| crystal | space group | system | functional | electron work function [eV] |
|---|---|---|---|---|
| (110)-oriented Ti2Cr2C3 surface | C2/m, #12 | 11.3 Å film | DFT (LDA) | 3.30 |